Computed values

When the etch step (*O)SiF3 + HF(g) + NH3(g) → *OH + NH3(g) + SiF4(g) (HF breaking the last Si-O back bond, with NH3 as the proton's relay; once the site has reacted with 2 HF) on a-SiO₂, surface OH number density = 4.1 per nm² (one Si at the site coordinated before the step to F at 1.56, 1.57 and 1.57 Å and O at 1.60 Å, 1.45 nm² simulation cell) is calculated with transition-state theory on HSE06-D3(BJ)//r2SCAN+rVV10 (remark: r2SCAN+rVV10 missed its lab check on barriers; one patch of a glass that a learned potential made; one site of one small amorphous model; the products lie above the transition state; the surface is metastable, as it has a lower form), the log10(k/s⁻¹) from an intermediate at 25 °C is 6.0, the log10(k/s⁻¹) from an intermediate at 250 °C is 9.3 and the log10(k/s⁻¹) from an intermediate at 600 °C is 11.0.

When one In-for-Al substitution 2.8 Å deep in RuAl(100) with Al termination is calculated with rev-vdW-DF2 (remark: this method missed its lab check on pure metals), the substitution energy of In for Al (In referenced to gas-phase InH₃ minus 3/2 H₂, Al to solid Al) is -0.13 eV and the E_segr from a like site at 5.8 Å depth to this site (negative if exothermic) is -0.10 eV.

We ran DFT-r2SCAN on an In atom (bonded to 6 O; 3.01 Å from the defect) at interstitial H (charge -1; as H on metal; nearest metals In at 1.8 Å, In at 2.0 Å, In at 2.2 Å, In at 3.0 Å and In at 3.4 Å) in amorphous In2O3 (remark: not checked against measurements; a learned potential made the glass; usually not the lowest form at this charge; includes a lasting rearrangement of the glass; without the cell's charged background, about 0.2 eV higher per unit of positive charge; with the core hole its sign may differ) and found that its initial-state ΔBE(In 1s) vs. the In mean in the defect-free film is -0.25 eV and its initial-state contribution to the In 1s binding energy shift, referenced to the same atom with no defect present is 0.01 eV.

When an O atom (bonded to 1 Ga and 2 Zn; 3.75 Å from the defect) at interstitial H (charge +1; as a hydroxyl; nearest metals Zn at 2.4 Å, Ga at 2.6 Å, Ga at 2.6 Å, In at 3.1 Å and Zn at 3.2 Å) in InGaZnO₄ (amorphous, low density, 5.53 g/cm³) is calculated with DFT-r2SCAN (remark: not checked against measurements; a learned potential made the glass; without the cell's charged background, about 0.2 eV higher per unit of positive charge; with the core hole its sign may differ), the initial-state ΔBE(O 1s) vs. the O mean in the defect-free film is 0.03 eV and the initial-state contribution to the O 1s binding energy shift, referenced to the same atom with no defect present is 0.13 eV.

We ran r2SCAN+rVV10 on an isolated slab with 6 metal-atom layers built from bulk P21/c HfO₂ in the (010) orientation (adsorbate-free (2 × 1) surface unit cell) (remark: the same calculation in HSE06 missed its lab check; the k-mesh can miss a band edge) and found that its IP (bulk VBM, average of both sides) is 8.27 eV.

When monolayer WS₂ with an adsorbed Ta_2 cluster (adsorption only, no surface reaction) is calculated with r2SCAN+rVV10 (remark: this method missed its lab check; a much lower form may have been missed; rests on an intact structure that is metastable against reacting with the surface; the heaped form may be barely stable, or a saddle), the energy of the heaped or upright form less the flat-lying form is 1.36 eV.

When the Sn_Mo-V_S defect pair in a free-standing 2H-MoS₂ monolayer is calculated with dielectric-dependent range-separated hybrid r2SCAN, the largest stable q (signed) is 1 e and the most negative stable charge state is -2 e.

We ran HSE06 on r2SCAN+rVV10 geometries on substitutional Be on the Al site at the 180° domain wall lying in the (101̄0) plane of wurtzite AlN (IDB* zigzag wall, q = -1, 93 Å² of wall per defect) (remark: not checked against measurements; uncorrected for its images' field, which can attract the wall) and found that its binding energy between defect and domain wall, Eb > 0 for attraction is 0.157 eV and its abs(ΔE) between the two domains is 0.000 eV.

When hexafluoroacetylacetone (enol) adsorbed on chlorinated rutile TiO2(110), with 2.6 terminal Cl and 2.6 bridging Cl per nm² (undissociated, 0.87 molecules/nm²) is calculated with rev-vdW-DF2//r2SCAN+rVV10 (remark: not checked against measurements; depends on the slab's thickness), the energy of adsorption, negative when adsorption is favorable is -0.89 eV.

When the gas-phase dissociative ionization e⁻ + InBr3(OMe2) → InBr3⁺ + Me2O + 2 e⁻ is calculated with ωB97M-V//ωB97X-D3(BJ) (remark: not checked against measurements), the thermochemical threshold at 0 K is 11.16 eV.

We ran HSE06 on r2SCAN geometries on an O atom (bonded to 1 In and 2 Ga; 3.75 Å from the defect) at interstitial H (charge -1; as H on metal; nearest metals In at 1.9 Å, In at 2.0 Å, Ga at 2.6 Å, In at 2.9 Å and Ga at 3.4 Å) in amorphous In-Ga mixed oxide with a molar In-to-Ga ratio of 1:1 (remark: such values missed their lab check; a learned potential made the glass; usually not the lowest form at this charge; includes a lasting rearrangement of the glass) and found that its ¹⁷O quadrupolar coupling constant C_Q is 6.17 MHz.

When the reaction N-H* + Ru(EtCp)(NC4H4) → N-Ru(EtCp)* + pyrrole (Ru(EtCp)(NC4H4) = (ethylcyclopentadienyl)(pyrrolyl)ruthenium) on AlN(0001), with NH2 on three in four of the top Al atoms and NH3 on the rest (1.00 nm² cell) is calculated with r2SCAN+rVV10 (remark: this method missed its lab check on barriers; a higher saddle may lie on the way; other bonds change too; the polar slab has an unscreened field), the activation barrier relative to the adsorbed state is 2.20 eV and the ETS relative to the separated reactants is 1.40 eV.

We ran r2SCAN ΔSCF on interstitial Li in zinc-blende GaAs (F-43m) (charge +1, atom: Ga with 4 As at 2.44 to 2.50 Å and 1 Li at 2.89 Å, 2.9 Å from the defect) (remark: such values missed their lab check, which had only other elements; one k-point can split like atoms by about 0.3 eV) and found that its change in gallium 2p binding energy from its perfect-crystal value is 0.32 eV, its initial-state contribution to the Ga 2p core-level shift relative to the perfect crystal is 0.33 eV and its screening contribution to the Ga 2p binding-energy shift with respect to the pristine crystal is -0.01 eV.

We ran rev-vdW-DF2 on the reaction HN(CH3)2* → CH3NHCH2* + H* on Ru(10-11) (remark: not checked against measurements) and found that its ΔEr (each adsorbed species calculated separately) is -0.48 eV.

When monoclinic Rb₃Cu₈Se₆ (#12) (r2SCAN-optimized geometry with lattice parameters b < c < a) is calculated with LAK + Boltzmann transport with a constant relaxation time (remark: the same calculation in r2SCAN missed its lab check on Hall coefficients for a constant mean free path; so anisotropic that a polycrystal's value can lie far from the mean), the ordinary RH at 295 K (low-field limit, directional average, negative if electron-like) is 1.40 ×10⁻¹⁰ m³/C.

We ran PBEsol on rescaled r2SCAN geometries (VASP) on interstitial H at the intrinsic stacking fault on (111) in Ag (Fm-3m) (relative to its lowest site in the bulk) (remark: not checked against measurements) and found that its E_site at d = 0.0 Å from the fault center (next to 6 Ag) is -0.027 eV.

When scandium-doped wurtzite AlN (33.3% of cation sites) ((0001) film, εxx = εyy = +1%, single SQS cell (Al₃₂Sc₁₆N₄₈)) is calculated with r2SCAN+rVV10, the V per cation is 23.16 Å^3, the c/a is 1.496, the mean wurtzite internal parameter u is 0.4012 and the mean in-plane stress (tensile positive) is 2.8 GPa.

When a Ba substitutional on Mg (Ba_{Mg}) in B1 magnesium oxide (charge-neutral) is calculated with PBEsol (partly with r2SCAN force constants) + T-matrix (remark: not checked against measurements), the frequency of resonant phonon scattering is 3.2 THz.

When the SO₂/monoclinic ZrO₂(1̄11) adsorption system, bare surface (undissociated, 0.75 molecules/nm²) is calculated with rev-vdW-DF2//r2SCAN+rVV10 (remark: not checked against measurements), the energy of adsorption, negative when adsorption is favorable is -1.95 eV.

When monoclinic ZrO₂ (P21/c) alloyed with Gd and Ta at 12.5% and 12.5% of the metal sites, respectively (fully relaxed, single Zr₂₄Gd₄Ta₄O₆₄ SQS) is calculated with DFT-PBEsol, the mean static k value at fixed strain is 21.6, the smallest principal component of the clamped static dielectric tensor is 17.2, the intermediate principal static dielectric constant (strain-clamped) is 22.6 and the highest principal static relative permittivity at constant strain is 24.9.

When the gas-phase dissociative electron attachment e⁻ + Te(OH)(OiPr) → Te(OH) + OiPr⁻ is calculated with B2GP-PLYP-D3(BJ)//ωB97X-D3(BJ) (remark: not checked against measurements), the thermochemical threshold at 0 K is 0.71 eV.

When an N atom (in C10H24N3W; bonded to C and W; one of 2 alike) of the adsorbed product of the step N-H* + W(NtBu)2(NMe2)2 → N-W(NtBu)2(NMe2)* + HNMe2 on (0001) surface of β-Si₃N₄ with NH₂ and NH coverages of 6.0 and 6.0 nm⁻² (adsorbate coverage of 0.67 per nm²) is calculated with r2SCAN ΔSCF on r2SCAN+rVV10 geometries (remark: not checked against measurements; the product may have lower forms), the core-level N 1s binding-energy shift (relative to N bonded to C and W in gaseous W(NtBu)2(NMe2)2) is -0.96 eV, the initial-state part of the N 1s shift (relative to N bonded to C and W in gaseous W(NtBu)2(NMe2)2) is -0.17 eV and the final-state (screening) part of the N 1s shift (relative to N bonded to C and W in gaseous W(NtBu)2(NMe2)2) is -0.79 eV.

We ran DFT-HSE06 on O vacancy in amorphous In–Zn–O with a cation ratio In:Zn of 2:1 (mean over 6 sampled sites, local environment of O: 3 In + 1 Zn) (remark: a learned potential made the glass; not checked against measurements; the RPA puts such levels lower in energy; leaves out sites that trap nothing; some of its traps are shallow in r2SCAN, and may ionise in a larger cell) and found that its E_CBM − E(+2/0) with both charge states at the same site is -0.60 eV.

We ran CCSD(T)//ωB97X-D3(BJ) on the gas-phase dissociative ionization e⁻ + SeO → Se⁺ + O + 2 e⁻ (remark: not checked against measurements) and found that its thermochemical threshold at 0 K is 13.88 eV.